Q: What does DFT (r2SCAN) give for Zn3LiKO4 [No. 8]?
A: The volume is 12.2 Å³ per atom.